Computed values

* a-GaZnO (Ga:Zn = 1:5), 60 Zn atoms, quenched structure 6, no defects: r2SCAN (remark: not checked against measurements; a learned potential made the glass) mean initial-state Zn 1s binding-energy shift (of the 55 bonded to 4 O, relative to the mean of all) 0.02 eV, mean initial-state Zn 1s binding-energy shift (of the 5 bonded to 5 O, relative to the mean of all) -0.16 eV